Computed values

With LDA, we obtain for P42/nmc HfO2 with 50 cation% Zr layered plane by plane into adjacent cation planes normal to the polar phase's c-axis (fully relaxed Hf16Zr16O64 supercell) a smallest pseudocubic lattice constant of 5.017 angstrom, an intermediate axis length of the pseudocubic unit cell of 5.017 angstrom and a longest edge of the pseudocubic cell of 5.107 angstrom.

With r2SCAN+rVV10, we obtain for tetragonal (P42/nmc) ZrO2 with La on 6.25% of the cation sites and V on 6.25% of the cation sites (stress-free, one quasi-random Zr28La2V2O64 cell) (remark: not checked against measurements) a smallest pseudocubic lattice constant of 5.112 angstrom, an intermediate axis length of the pseudocubic unit cell of 5.145 angstrom and a longest edge of the pseudocubic cell of 5.222 angstrom.

Calculations on monoclinic Hf0.5Zr0.5O2 (P21/c) with 6.25% of its metal sites occupied by Si and 1.56% of its O sites empty, the vacancies being uncompensated (cell and ions relaxed to zero stress, single Hf15Zr15Si2O63 SQS cell) with r2SCAN (remark: not checked against measurements) yield a smallest pseudocubic lattice constant of 5.119 angstrom, an intermediate axis length of the pseudocubic unit cell of 5.133 angstrom and a longest edge of the pseudocubic cell of 5.355 angstrom.

With r2SCAN, we obtain for dual cation-doped m-ZrO2 (P21/c) with La on 12.5% and Ti on 6.25% of cation sites and charge-compensating vacancies on 3.12% of O sites (cell and ions relaxed to zero stress, single Zr26La4Ti2O62 SQS cell) (remark: not checked against measurements) a smallest pseudocubic lattice constant of 5.199 angstrom, an intermediate axis length of the pseudocubic unit cell of 5.237 angstrom and a longest edge of the pseudocubic cell of 5.382 angstrom.

Calculations on tetragonal (P42/nmc) ZrO2 with Zn on 3.12% of the cation sites and compensating vacancies on 1.56% of the O sites (clamped to the polar phase's (001) plane at 0% biaxial strain, in its own lowest orientation, one quasi-random Zr31ZnO63 cell) with LDA (remark: not checked against measurements) yield a smallest pseudocubic lattice constant of 5.014 angstrom, an intermediate axis length of the pseudocubic unit cell of 5.023 angstrom and a longest edge of the pseudocubic cell of 5.206 angstrom.

With r2SCAN+rVV10, we obtain for the antipolar Pbca polymorph of HfO2 co-substituted with gadolinium (3.12% of metal sites) and scandium (3.12% of metal sites) and compensated by oxygen vacancies (1.56% of oxygen sites) (cell and ions relaxed to zero stress, single Hf30GdScO63 SQS cell) (remark: not checked against measurements) a smallest pseudocubic lattice constant of 5.011 angstrom, an intermediate axis length of the pseudocubic unit cell of 5.060 angstrom and a longest edge of the pseudocubic cell of 5.229 angstrom.

Calculations on Hf0.5Zr0.5O2 in the tetragonal P42/nmc structure with Mg replacing 3.12% of the cations, charge-balanced by vacancies on 1.56% of the O sites (in-plane lattice fixed to the polar phase's (001) plane at -2% biaxial strain, most stable orientation of this phase, one Zr16Hf15MgO63 special quasirandom structure) with LDA (remark: not checked against measurements) yield a smallest pseudocubic lattice constant of 4.896 angstrom, an intermediate axis length of the pseudocubic unit cell of 5.084 angstrom and a longest edge of the pseudocubic cell of 5.111 angstrom.

With PBEsol, we obtain for Hf0.5Zr0.5O2:Er (6.25 cat%) in the monoclinic P21/c phase with compensating V_O on 1.56% of sites (in-plane lattice fixed to the polar phase's (001) plane at 0% biaxial strain, most stable orientation of this phase, one Hf15Zr15Er2O63 special quasirandom structure) (remark: not checked against measurements) a smallest pseudocubic lattice constant of 5.049 angstrom, an intermediate axis length of the pseudocubic unit cell of 5.252 angstrom and a longest edge of the pseudocubic cell of 5.299 angstrom.

With LDA, we obtain for lanthanum and tantalum co-doped tetragonal-phase Hf0.5Zr0.5O2 (P42/nmc), at 6.25% and 6.25% of cation sites, respectively (in-plane lattice fixed to the polar phase's (001) plane at -2% biaxial strain, most stable orientation of this phase, one Hf14Zr14La2Ta2O64 special quasirandom structure) (remark: not checked against measurements) a smallest pseudocubic lattice constant of 4.934 angstrom, an intermediate axis length of the pseudocubic unit cell of 5.112 angstrom and a longest edge of the pseudocubic cell of 5.149 angstrom.

Calculations on tetragonal (P42/nmc) HfO2 with Ti on 6.25% of the cation sites (clamped to the polar phase's (001) plane at -2% biaxial strain, in its own lowest orientation, one quasi-random Hf30Ti2O64 cell) with LDA (remark: not checked against measurements; the tetragonal cell is distorted, and is tetragonal only on average) yield a smallest pseudocubic lattice constant of 4.859 angstrom, an intermediate axis length of the pseudocubic unit cell of 5.067 angstrom and a longest edge of the pseudocubic cell of 5.174 angstrom.

Calculations on tetragonal (P42/nmc) HfO2 with Sn on 37.5% of the cation sites (stress-free, one quasi-random Hf20Sn12O64 cell) with r2SCAN+rVV10 (remark: not checked against measurements; the tetragonal cell is distorted, and is tetragonal only on average) yield a smallest pseudocubic lattice constant of 5.034 angstrom, an intermediate axis length of the pseudocubic unit cell of 5.081 angstrom and a longest edge of the pseudocubic cell of 5.284 angstrom.

Calculations on ZrO2 in the tetragonal P42/nmc structure with Sc replacing 6.25% of the cations, charge-balanced by vacancies on 1.56% of the O sites (in-plane lattice fixed to the polar phase's (111) plane at +3% biaxial strain, most stable orientation of this phase, one Zr30Sc2O63 special quasirandom structure) with r2SCAN (remark: not checked against measurements; the tetragonal cell is distorted, and is tetragonal only on average) yield a smallest pseudocubic lattice constant of 5.142 angstrom, an intermediate axis length of the pseudocubic unit cell of 5.153 angstrom and a longest edge of the pseudocubic cell of 5.272 angstrom.

With r2SCAN, we obtain for tetragonal (P42/nmc) ZrO2 with Y on 12.5% of the cation sites and compensating vacancies on 3.12% of the O sites, with the dopants clustered on neighbouring sites (fully relaxed Zr28Y4O62 supercell) a smallest pseudocubic lattice constant of 5.130 angstrom, an intermediate axis length of the pseudocubic unit cell of 5.131 angstrom and a longest edge of the pseudocubic cell of 5.192 angstrom.

With LDA, we obtain for ZrO2:Pb (6.25 cat%) in the monoclinic P21/c phase with compensating V_O on 3.12% of sites (cell and ions relaxed to zero stress, single Zr30Pb2O62 SQS cell) (remark: not checked against measurements) a smallest pseudocubic lattice constant of 5.091 angstrom, an intermediate axis length of the pseudocubic unit cell of 5.176 angstrom and a longest edge of the pseudocubic cell of 5.277 angstrom.

With PBEsol, we obtain for Ti-doped antipolar orthorhombic Pbca Hf0.5Zr0.5O2 with 6.25% of the cation sites occupied by Ti (in-plane lattice fixed to the polar phase's (111) plane at -2% biaxial strain, most stable orientation of this phase, one Hf15Zr15Ti2O64 special quasirandom structure) (remark: not checked against measurements) a smallest pseudocubic lattice constant of 4.957 angstrom, an intermediate axis length of the pseudocubic unit cell of 5.011 angstrom and a longest edge of the pseudocubic cell of 5.183 angstrom.

With r2SCAN+rVV10, we obtain for ZrO2:Ba (3.12 cat%) in the monoclinic P21/c phase with compensating V_O on 1.56% of sites (in-plane lattice fixed to the polar phase's (001) plane at -2% biaxial strain, most stable orientation of this phase, one Zr31BaO63 special quasirandom structure) (remark: not checked against measurements) a smallest pseudocubic lattice constant of 4.961 angstrom, an intermediate axis length of the pseudocubic unit cell of 5.186 angstrom and a longest edge of the pseudocubic cell of 5.365 angstrom.